Relaxed structures from a DFT study of Be on Al's site in Al7BN8 (Cm)

They can include metastable forms and reference structures, such as a clean host or a free molecule. Learned potentials proposed many of the starting structures, and made any amorphous part.

A periodic cell (Al41B6BeN48, net moment 1 μB), relaxed in HSE06 with forces of up to 0.17 eV/Å left:
96
Lattice="9.7657 0 0.0055 4.8829 -9.1373 0.0027 -0.0177 0 -10.5579" pbc="T T T"
Al 4.903 -9.125 -10.546
N 7.979 -9.056 -10.478
Al 9.847 -9.108 -10.52
Al 5.066 -6.115 -10.527
N 12.936 -6.084 -10.535
Al 9.88 -3.055 -10.528
Al 4.855 -3.047 -10.55
N 8.001 -3.042 -10.537
Be 7.339 -7.596 -9.755
N 10.462 -7.583 -9.682
Al 12.316 -7.586 -9.664
Al 2.482 -4.614 -9.654
Al 7.374 -4.56 -9.672
Al 7.348 -1.55 -9.66
N 5.552 -7.654 -9.635
N 10.357 -4.613 -9.636
N 5.493 -4.539 -9.634
N 5.452 -1.538 -9.626
N 10.358 -1.507 -9.618
Al 2.466 -1.427 -9.635
N 8.063 -7.229 -8.21
Al 5.025 -7.619 -7.882
Al 9.906 -7.552 -7.937
Al 4.959 -4.587 -7.866
Al 9.826 -4.561 -7.862
Al 9.788 -1.575 -7.867
N 12.842 -7.496 -7.79
N 3.046 -4.721 -7.798
N 7.907 -4.341 -7.801
N 7.883 -1.627 -7.796
Al 4.947 -1.505 -7.844
N 2.993 -1.42 -7.717
N 10.376 -9.092 -7.018
Al 12.24 -9.115 -6.987
N 5.549 -6.099 -6.987
N 10.63 -6.076 -7.011
B 12.241 -6.094 -6.992
Al 7.377 -5.966 -7.021
Al 2.482 -3.132 -6.953
N 10.413 -3.059 -6.981
N 5.686 -3.038 -7.009
B 7.327 -3.023 -7.014
N 0.852 -0.081 -6.968
B 2.302 -0.449 -6.757
N 12.744 -6.106 -5.389
N 7.846 -3.048 -5.403
N 2.942 -0.082 -5.415
Al 4.874 -6.104 -5.277
N 8.012 -6.117 -5.295
Al 9.897 -6.106 -5.269
Al 9.743 -3.064 -5.265
Al 4.869 -0.017 -5.292
N 7.986 -0.013 -5.258
N 3.119 -3.072 -5.233
Al 5.004 -3.062 -5.248
Al 0.085 -0.019 -5.218
N 10.355 -7.66 -4.365
Al 12.244 -7.658 -4.354
N 5.485 -7.607 -4.361
Al 7.358 -7.594 -4.378
N 5.493 -4.609 -4.356
Al 7.377 -4.616 -4.372
N 10.372 -4.561 -4.354
N 5.474 -1.505 -4.357
Al 7.359 -1.504 -4.356
Al 2.489 -4.565 -4.341
Al 2.477 -1.619 -4.286
N 10.364 -1.569 -4.335
Al 4.955 -7.631 -2.57
Al 9.837 -7.61 -2.574
Al 4.957 -4.565 -2.568
Al 9.838 -4.589 -2.57
Al 4.958 -1.533 -2.56
Al 9.827 -1.517 -2.551
N 12.798 -7.75 -2.516
N 7.921 -7.495 -2.547
N 7.922 -4.693 -2.541
N 3.036 -4.438 -2.503
N 3.038 -1.653 -2.476
N 7.911 -1.397 -2.518
N 5.713 -6.097 -1.752
Al 7.389 -9.105 -1.65
B 7.342 -6.093 -1.718
N 10.432 -6.098 -1.718
Al 12.273 -6.097 -1.684
Al 7.383 -3.054 -1.705
N 10.593 -3.051 -1.724
B 2.452 -3.04 -1.691
N 5.542 -3.05 -1.708
N 0.666 -0.005 -1.72
N 5.709 -0.003 -1.726
B 7.34 -0.003 -1.707
N 7.846 -6.085 -0.189
N 2.97 -3.028 -0.097
N 7.892 -0.013 -0.137
Al 9.729 -6.122 -0.006

A periodic cell (Al41B6BeN48, charge -1), relaxed in HSE06 with forces of up to 0.13 eV/Å left:
96
Lattice="9.7657 0 0.0055 4.8829 -9.1373 0.0027 -0.0177 0 -10.5579" pbc="T T T"
Al 4.865 -3.044 -10.554
Al 4.902 -9.123 -10.546
N 7.979 -9.072 -10.494
Al 9.843 -9.115 -10.516
Al 5.057 -6.119 -10.523
Al 9.706 -6.123 -10.546
N 12.921 -6.092 -10.529
N 8.008 -3.056 -10.532
Al 9.889 -3.053 -10.529
Be 7.313 -7.69 -9.677
Al 2.488 -4.607 -9.653
Al 7.372 -4.573 -9.657
Al 7.37 -1.557 -9.653
N 5.545 -7.652 -9.641
N 10.398 -7.589 -9.631
Al 12.268 -7.58 -9.641
N 10.366 -4.609 -9.639
N 5.487 -4.539 -9.636
N 5.483 -1.54 -9.641
N 10.368 -1.506 -9.631
Al 2.486 -1.441 -9.64
Al 5 -7.61 -7.887
Al 9.788 -7.641 -7.88
Al 4.955 -4.588 -7.861
Al 9.835 -4.568 -7.859
Al 4.954 -1.512 -7.86
Al 9.835 -1.537 -7.857
N 7.889 -7.772 -7.819
N 12.82 -7.484 -7.793
N 3.031 -4.701 -7.798
N 7.916 -4.444 -7.799
N 7.913 -1.657 -7.798
N 3.039 -1.401 -7.795
B 7.34 -9.112 -7.033
N 10.424 -9.136 -6.993
Al 12.266 -9.131 -6.984
N 5.541 -6.093 -6.993
Al 7.384 -6.127 -7.012
N 10.587 -6.106 -7.019
B 12.22 -6.104 -7.006
B 7.335 -3.057 -7.007
N 10.42 -3.053 -6.991
Al 2.496 -3.045 -6.984
N 5.705 -3.049 -7.015
N 0.823 -0.009 -7.017
N 12.743 -6.095 -5.399
N 7.86 -3.05 -5.405
N 2.981 0 -5.393
Al 9.759 -9.136 -5.277
Al 4.88 -6.098 -5.284
N 8.018 -6.096 -5.267
Al 9.897 -6.099 -5.262
Al 9.761 -3.051 -5.274
N 3.136 -3.045 -5.254
Al 5.016 -3.048 -5.256
Al 0.138 -0.002 -5.265
N 8.021 -0.004 -5.256
Al 12.265 -7.651 -4.361
N 5.496 -7.591 -4.356
Al 7.383 -7.583 -4.363
N 10.383 -7.642 -4.35
N 5.494 -4.598 -4.356
Al 7.38 -4.61 -4.37
Al 2.497 -4.538 -4.366
N 10.38 -4.55 -4.354
Al 2.497 -1.55 -4.36
N 10.376 -1.553 -4.351
N 5.495 -1.498 -4.352
Al 7.379 -1.493 -4.365
Al 4.961 -7.627 -2.573
Al 9.844 -7.604 -2.569
Al 4.963 -4.563 -2.572
Al 9.843 -4.584 -2.569
Al 4.958 -1.529 -2.567
Al 9.844 -1.511 -2.569
N 12.804 -7.744 -2.513
N 7.928 -7.483 -2.52
N 7.928 -4.69 -2.525
N 3.042 -4.439 -2.518
N 3.038 -1.645 -2.506
N 7.922 -1.395 -2.517
Al 7.39 -9.109 -1.66
N 10.596 -9.136 -1.72
N 5.715 -6.094 -1.742
B 7.347 -6.111 -1.68
N 10.432 -6.094 -1.703
Al 12.275 -6.092 -1.684
Al 7.39 -3.052 -1.7
B 2.461 -3.036 -1.71
N 5.548 -3.046 -1.714
N 10.599 -3.046 -1.732
N 0.666 -0.001 -1.723
B 7.345 0 -1.701
N 7.839 -6.122 -0.128
N 2.981 -3.034 -0.122
N 7.886 -0.003 -0.127

A periodic cell (Al41B6BeN48, charge +3), relaxed in DD-RSH-CAM with forces of up to 0.32 eV/Å left:
96
Lattice="9.7657 0 0.0055 4.8829 -9.1373 0.0027 -0.0177 0 -10.5579" pbc="T T T"
N 7.978 -9.081 -10.508
Al 9.967 -6.152 -10.471
N 7.996 -3.095 -10.533
Al 9.885 -3.069 -10.531
Al 4.998 -0.002 -10.536
Be 7.094 -7.981 -9.842
N 5.554 -7.672 -9.661
N 10.546 -7.66 -9.674
Al 12.377 -7.629 -9.681
Al 7.35 -1.546 -9.659
Al 2.525 -4.609 -9.644
N 5.501 -4.565 -9.64
N 10.399 -4.594 -9.606
N 5.451 -1.559 -9.636
Al 2.462 -1.497 -9.643
N 10.358 -1.516 -9.631
N 8.219 -6.162 -9.51
Al 7.322 -4.38 -9.438
N 8.267 -6.77 -8.414
Al 4.995 -7.624 -7.864
Al 10.094 -7.557 -7.934
Al 4.931 -4.571 -7.854
Al 9.789 -1.562 -7.869
N 12.836 -7.495 -7.8
N 3.045 -4.71 -7.794
Al 9.854 -4.506 -7.826
N 7.885 -1.599 -7.797
Al 4.945 -1.499 -7.849
N 7.912 -4.224 -7.686
N 2.991 -1.406 -7.74
N 10.376 -9.09 -7.015
Al 12.248 -9.124 -6.973
N 5.555 -6.099 -7.021
B 12.259 -6.065 -6.986
N 10.616 -6.047 -7.01
Al 7.339 -5.828 -6.972
N 5.676 -3.021 -7.006
B 7.337 -2.964 -6.958
N 10.426 -3.021 -6.963
N 0.857 -0.064 -6.988
Al 2.485 -3.112 -6.948
B 2.296 -0.458 -6.771
N 12.733 -6.098 -5.414
N 7.843 -3.006 -5.372
N 2.939 -0.086 -5.443
Al 4.857 -6.102 -5.295
N 8.004 -6.112 -5.32
Al 9.888 -6.099 -5.269
Al 4.988 -3.049 -5.252
Al 9.742 -3.042 -5.255
Al 4.866 -0.019 -5.293
N 7.977 -0.007 -5.252
N 3.112 -3.071 -5.234
Al 0.069 -0.025 -5.232
Al 7.328 -7.62 -4.483
Al 12.226 -7.654 -4.378
N 5.47 -7.605 -4.388
N 10.335 -7.649 -4.371
Al 2.466 -4.559 -4.364
N 5.489 -4.609 -4.378
Al 7.361 -4.582 -4.426
N 10.347 -4.562 -4.352
N 5.459 -1.5 -4.358
Al 2.465 -1.624 -4.301
N 10.361 -1.555 -4.336
Al 7.339 -1.484 -4.341
Al 4.915 -7.674 -2.613
Al 9.834 -7.61 -2.591
N 7.874 -7.454 -2.598
N 7.88 -4.782 -2.563
Al 9.837 -4.61 -2.577
Al 4.918 -4.544 -2.61
Al 4.947 -1.548 -2.575
Al 9.812 -1.533 -2.569
N 12.774 -7.758 -2.531
N 3.011 -4.458 -2.518
N 3.026 -1.659 -2.488
N 7.893 -1.423 -2.505
B 7.204 -6.119 -2.245
N 5.758 -6.113 -1.812
N 10.387 -6.112 -1.677
Al 12.26 -6.112 -1.708
B 2.435 -3.058 -1.71
N 5.524 -3.07 -1.719
Al 7.348 -3.08 -1.697
N 10.566 -3.069 -1.728
N 0.651 -0.012 -1.736
Al 2.474 -0.003 -1.711
N 5.678 -0.009 -1.739
B 7.328 -0.029 -1.726
N 7.894 -0.044 -0.157
N 2.973 -3.048 -0.114
Al 5.066 -6.104 -0.005
N 12.958 -6.097 0.003
Al 4.868 -3.054 -0.009
Al 9.766 -0.048 -0.027

A periodic cell (Al41B6BeN48, charge +2, net moment 1 μB), relaxed in DD-RSH-CAM with forces of up to 0.16 eV/Å left:
96
Lattice="9.7657 0 0.0055 4.8829 -9.1373 0.0027 -0.0177 0 -10.5579" pbc="T T T"
N 7.977 -9.058 -10.494
Al 9.872 -9.129 -10.526
Al 5.069 -6.113 -10.548
N 8.001 -3.106 -10.535
Al 9.893 -3.072 -10.528
Al 9.889 -6.143 -10.437
Be 7.226 -7.815 -9.756
N 5.576 -7.67 -9.657
N 10.545 -7.649 -9.67
Al 12.371 -7.616 -9.669
Al 7.354 -1.556 -9.664
N 8.127 -6.209 -9.627
Al 2.527 -4.606 -9.646
N 5.505 -4.555 -9.64
N 10.417 -4.587 -9.604
N 5.455 -1.554 -9.633
Al 2.462 -1.465 -9.645
N 10.356 -1.518 -9.628
Al 7.349 -4.445 -9.463
N 8.195 -6.879 -8.411
Al 9.994 -7.536 -7.952
Al 5.016 -7.619 -7.877
Al 4.942 -4.573 -7.857
Al 9.787 -1.57 -7.869
N 12.856 -7.493 -7.795
N 3.053 -4.711 -7.795
Al 9.846 -4.531 -7.836
N 7.883 -1.597 -7.801
Al 4.946 -1.495 -7.848
N 7.91 -4.237 -7.7
N 2.989 -1.415 -7.736
N 10.363 -9.074 -7.024
Al 12.238 -9.106 -6.985
N 5.563 -6.095 -7.014
N 10.635 -6.061 -7.013
B 12.255 -6.08 -6.99
Al 7.364 -5.876 -7.024
Al 2.483 -3.123 -6.951
N 5.677 -3.02 -7.006
B 7.335 -2.972 -6.972
N 10.421 -3.037 -6.966
N 0.853 -0.075 -6.982
B 2.29 -0.468 -6.768
N 12.739 -6.102 -5.4
N 7.845 -3.01 -5.377
N 2.939 -0.093 -5.437
Al 4.861 -6.103 -5.3
N 8.007 -6.122 -5.337
Al 9.895 -6.105 -5.278
Al 4.984 -3.046 -5.256
Al 9.742 -3.049 -5.257
Al 4.867 -0.016 -5.296
N 7.969 -0.007 -5.255
N 3.106 -3.073 -5.231
Al 0.063 -0.029 -5.234
Al 7.328 -7.622 -4.488
Al 7.359 -4.591 -4.453
N 10.336 -7.65 -4.362
Al 12.227 -7.652 -4.37
N 5.469 -7.61 -4.388
Al 2.467 -4.565 -4.36
N 5.485 -4.606 -4.381
N 5.46 -1.5 -4.357
N 10.348 -4.567 -4.35
Al 2.463 -1.624 -4.295
N 10.357 -1.559 -4.332
Al 7.34 -1.488 -4.346
Al 4.915 -7.67 -2.61
Al 9.833 -7.606 -2.58
N 7.871 -7.449 -2.607
N 7.878 -4.777 -2.579
Al 9.837 -4.613 -2.571
Al 4.918 -4.543 -2.609
Al 4.946 -1.538 -2.571
Al 9.813 -1.532 -2.56
N 12.774 -7.752 -2.524
N 3.01 -4.456 -2.515
N 3.025 -1.65 -2.484
N 7.895 -1.422 -2.509
B 7.198 -6.114 -2.256
N 5.755 -6.109 -1.819
Al 7.362 -9.123 -1.681
N 10.376 -6.109 -1.656
Al 12.25 -6.107 -1.686
B 2.44 -3.052 -1.697
N 5.528 -3.065 -1.724
Al 7.354 -3.08 -1.699
N 10.57 -3.068 -1.728
N 0.654 -0.009 -1.736
N 5.684 -0.007 -1.733
B 7.331 -0.023 -1.71
N 7.904 -0.038 -0.152
N 2.981 -3.035 -0.114
N 12.974 -6.095 0.007
Al 4.877 -3.051 -0.006
Al 0.027 -0.025 -0.015

A periodic cell (Al41B6BeN48, charge +1), relaxed in DD-RSH-CAM:
96
Lattice="9.7657 0 0.0055 4.8829 -9.1373 0.0027 -0.0177 0 -10.5579" pbc="T T T"
N 7.979 -9.063 -10.497
Al 9.862 -9.114 -10.515
Al 5.095 -6.122 -10.535
N 12.969 -6.089 -10.549
N 8.004 -3.108 -10.538
Al 9.896 -3.073 -10.522
Al 9.821 -6.132 -10.413
N 8.056 -6.233 -9.771
N 5.545 -7.676 -9.651
Be 7.284 -7.724 -9.694
N 10.547 -7.634 -9.666
Al 12.372 -7.606 -9.661
Al 7.355 -1.563 -9.665
Al 2.531 -4.607 -9.646
N 10.431 -4.58 -9.599
N 5.512 -4.547 -9.642
N 5.458 -1.55 -9.632
N 10.357 -1.519 -9.627
Al 2.466 -1.446 -9.647
Al 7.379 -4.503 -9.491
N 8.141 -6.998 -8.388
Al 9.921 -7.512 -7.963
Al 5.033 -7.617 -7.882
Al 4.96 -4.574 -7.861
Al 9.788 -1.571 -7.869
N 12.864 -7.486 -7.784
N 3.066 -4.708 -7.793
Al 9.841 -4.543 -7.841
N 7.884 -1.595 -7.801
Al 4.947 -1.487 -7.849
N 7.911 -4.248 -7.709
N 2.99 -1.42 -7.732
Al 7.392 -5.926 -7.072
N 10.356 -9.061 -7.026
Al 12.229 -9.093 -6.992
N 5.57 -6.092 -7.008
N 10.65 -6.062 -7.01
B 12.254 -6.087 -6.991
Al 2.483 -3.126 -6.955
N 5.68 -3.014 -7.006
B 7.335 -2.983 -6.984
N 10.419 -3.043 -6.967
N 0.851 -0.083 -6.976
B 2.292 -0.464 -6.773
N 12.744 -6.102 -5.388
N 7.847 -3.012 -5.378
N 2.941 -0.092 -5.435
Al 4.866 -6.101 -5.305
N 8.01 -6.125 -5.346
Al 9.897 -6.106 -5.284
Al 9.743 -3.052 -5.258
Al 4.985 -3.046 -5.258
Al 4.87 -0.011 -5.298
N 7.965 -0.006 -5.256
N 3.106 -3.072 -5.229
Al 0.061 -0.029 -5.236
Al 7.331 -7.619 -4.489
Al 7.359 -4.599 -4.466
Al 12.228 -7.651 -4.365
N 5.468 -7.611 -4.387
N 10.338 -7.648 -4.356
Al 2.47 -4.566 -4.356
N 5.485 -4.603 -4.38
N 5.459 -1.498 -4.357
N 10.35 -4.568 -4.347
Al 2.463 -1.62 -4.295
N 10.355 -1.56 -4.332
Al 7.341 -1.491 -4.347
Al 4.916 -7.667 -2.605
Al 9.833 -7.598 -2.569
N 7.872 -7.449 -2.612
N 7.878 -4.775 -2.585
Al 9.837 -4.613 -2.566
Al 4.919 -4.544 -2.604
Al 4.945 -1.533 -2.566
Al 9.814 -1.53 -2.556
N 12.774 -7.747 -2.52
N 3.011 -4.455 -2.512
N 3.025 -1.643 -2.487
N 7.896 -1.424 -2.512
B 7.201 -6.115 -2.249
N 5.755 -6.107 -1.824
Al 7.363 -9.111 -1.662
Al 12.243 -6.104 -1.669
N 5.529 -3.062 -1.724
Al 7.357 -3.082 -1.698
N 10.573 -3.065 -1.727
B 2.444 -3.048 -1.692
N 0.652 -0.008 -1.735
N 5.686 -0.004 -1.73
B 7.328 -0.021 -1.7
N 10.372 -6.103 -1.644
N 7.902 -0.04 -0.153
N 2.984 -3.03 -0.116
Al 4.881 -3.05 0
Al 0.031 -0.015 -0.005

A periodic cell (Al41B6BeN48, net moment 1 μB), relaxed in DD-RSH-CAM with forces of up to 0.17 eV/Å left:
96
Lattice="9.7657 0 0.0055 4.8829 -9.1373 0.0027 -0.0177 0 -10.5579" pbc="T T T"
Al 4.856 -3.046 -10.55
Al 4.903 -9.124 -10.545
N 7.977 -9.059 -10.479
Al 9.846 -9.108 -10.519
Al 5.062 -6.114 -10.527
N 12.931 -6.084 -10.535
Al 9.878 -3.054 -10.528
N 7.999 -3.04 -10.538
Be 7.342 -7.591 -9.759
N 10.46 -7.581 -9.683
Al 12.312 -7.586 -9.667
Al 2.481 -4.614 -9.655
Al 7.371 -4.558 -9.676
Al 7.348 -1.549 -9.66
N 5.55 -7.653 -9.635
N 10.357 -4.61 -9.637
N 5.492 -4.539 -9.635
N 5.452 -1.536 -9.625
N 10.357 -1.508 -9.618
Al 2.463 -1.427 -9.635
N 8.072 -7.223 -8.204
Al 5.024 -7.618 -7.882
Al 9.916 -7.551 -7.938
Al 4.959 -4.588 -7.867
Al 9.828 -4.56 -7.863
Al 9.79 -1.578 -7.866
N 12.84 -7.499 -7.792
N 3.046 -4.719 -7.799
N 7.907 -4.344 -7.803
N 7.886 -1.627 -7.798
Al 4.948 -1.504 -7.843
N 2.991 -1.424 -7.713
N 10.379 -9.093 -7.018
Al 12.242 -9.117 -6.985
N 5.551 -6.099 -6.989
N 10.629 -6.076 -7.01
B 12.241 -6.094 -6.99
Al 7.377 -5.961 -7.019
Al 2.481 -3.136 -6.951
N 10.414 -3.062 -6.981
N 5.685 -3.038 -7.008
B 7.327 -3.025 -7.014
N 0.851 -0.087 -6.964
B 2.299 -0.456 -6.751
N 12.748 -6.107 -5.387
N 7.849 -3.048 -5.402
N 2.943 -0.088 -5.413
Al 4.876 -6.105 -5.277
N 8.01 -6.115 -5.294
Al 9.896 -6.106 -5.269
Al 9.744 -3.065 -5.264
Al 4.87 -0.018 -5.293
N 7.986 -0.013 -5.256
N 3.117 -3.075 -5.231
Al 5.003 -3.063 -5.248
Al 0.085 -0.022 -5.215
N 10.355 -7.66 -4.367
Al 12.245 -7.659 -4.355
N 5.485 -7.609 -4.361
Al 7.356 -7.594 -4.378
N 5.493 -4.608 -4.356
Al 7.376 -4.614 -4.372
N 10.373 -4.563 -4.355
N 5.475 -1.506 -4.358
Al 7.359 -1.504 -4.358
Al 2.488 -4.566 -4.342
Al 2.476 -1.623 -4.285
N 10.364 -1.571 -4.333
Al 4.956 -7.63 -2.57
Al 9.837 -7.609 -2.576
Al 4.957 -4.564 -2.569
Al 9.838 -4.589 -2.572
Al 4.958 -1.533 -2.561
Al 9.827 -1.516 -2.55
N 12.799 -7.747 -2.518
N 7.922 -7.497 -2.548
N 7.923 -4.686 -2.545
N 3.037 -4.44 -2.505
N 3.038 -1.651 -2.478
N 7.911 -1.398 -2.52
N 5.711 -6.096 -1.75
Al 7.388 -9.105 -1.651
B 7.342 -6.088 -1.715
N 10.432 -6.098 -1.72
Al 12.272 -6.097 -1.684
Al 7.383 -3.052 -1.705
N 10.591 -3.051 -1.722
B 2.451 -3.04 -1.69
N 5.543 -3.049 -1.709
N 0.666 -0.004 -1.719
N 5.706 -0.003 -1.726
B 7.339 -0.003 -1.706
N 7.849 -6.08 -0.19
N 2.973 -3.029 -0.095
N 7.893 -0.013 -0.135
Al 9.73 -6.119 -0.009

A periodic cell (Al41B6BeN48, charge -1), relaxed in DD-RSH-CAM with forces of up to 0.18 eV/Å left:
96
Lattice="9.7657 0 0.0055 4.8829 -9.1373 0.0027 -0.0177 0 -10.5579" pbc="T T T"
Al 4.865 -3.045 -10.553
Al 4.9 -9.123 -10.546
N 7.976 -9.078 -10.497
Al 9.841 -9.116 -10.516
Al 5.052 -6.119 -10.523
Al 9.706 -6.122 -10.547
N 12.914 -6.093 -10.528
N 8.004 -3.055 -10.533
Al 9.886 -3.052 -10.529
Be 7.311 -7.694 -9.68
Al 2.488 -4.605 -9.652
Al 7.372 -4.573 -9.657
Al 7.37 -1.556 -9.653
N 5.542 -7.651 -9.642
N 10.396 -7.59 -9.631
Al 12.265 -7.582 -9.641
N 10.367 -4.607 -9.639
N 5.489 -4.541 -9.637
N 5.485 -1.54 -9.641
N 10.369 -1.507 -9.632
Al 2.487 -1.445 -9.638
Al 4.999 -7.611 -7.887
Al 9.79 -7.641 -7.879
Al 4.956 -4.589 -7.862
Al 9.836 -4.567 -7.859
Al 4.954 -1.512 -7.861
Al 9.835 -1.537 -7.857
N 7.891 -7.77 -7.815
N 12.818 -7.486 -7.794
N 3.032 -4.699 -7.799
N 7.917 -4.446 -7.8
N 7.914 -1.655 -7.799
N 3.04 -1.403 -7.796
B 7.339 -9.112 -7.031
Al 12.267 -9.131 -6.984
N 5.543 -6.094 -6.993
Al 7.385 -6.127 -7.01
N 10.585 -6.104 -7.017
B 12.219 -6.104 -7.005
B 7.334 -3.057 -7.006
N 10.421 -3.052 -6.99
Al 2.498 -3.045 -6.985
N 5.703 -3.05 -7.014
N 0.821 -0.009 -7.015
N 5.542 0 -6.994
N 12.746 -6.095 -5.397
N 7.863 -3.049 -5.404
N 2.984 0 -5.389
Al 9.759 -9.136 -5.275
Al 4.88 -6.098 -5.284
N 8.014 -6.096 -5.264
Al 9.895 -6.099 -5.261
Al 9.761 -3.05 -5.274
N 3.132 -3.046 -5.253
Al 5.014 -3.048 -5.256
Al 0.135 -0.001 -5.264
N 8.017 -0.004 -5.255
N 5.498 -7.592 -4.356
Al 7.385 -7.585 -4.361
N 10.386 -7.641 -4.352
Al 12.266 -7.648 -4.361
N 5.496 -4.597 -4.357
Al 7.381 -4.607 -4.37
N 10.382 -4.55 -4.355
Al 2.498 -4.54 -4.366
N 10.378 -1.551 -4.352
Al 2.498 -1.549 -4.36
N 5.497 -1.499 -4.353
Al 7.38 -1.494 -4.365
Al 4.961 -7.627 -2.574
Al 9.844 -7.604 -2.571
Al 4.964 -4.564 -2.573
Al 9.843 -4.583 -2.571
Al 4.959 -1.53 -2.568
Al 9.845 -1.51 -2.57
N 12.805 -7.742 -2.514
N 7.929 -7.484 -2.52
N 7.93 -4.687 -2.527
N 3.043 -4.441 -2.519
N 3.04 -1.645 -2.507
N 7.923 -1.397 -2.518
Al 7.39 -9.109 -1.663
N 10.594 -9.136 -1.72
N 5.713 -6.094 -1.74
B 7.346 -6.11 -1.679
N 10.433 -6.093 -1.705
Al 12.275 -6.092 -1.686
Al 7.391 -3.051 -1.701
B 2.461 -3.036 -1.709
N 5.549 -3.047 -1.714
N 10.597 -3.045 -1.731
N 0.667 -0.001 -1.722
B 7.343 0 -1.7
N 7.843 -6.119 -0.128
N 2.984 -3.035 -0.121
N 7.886 -0.002 -0.125
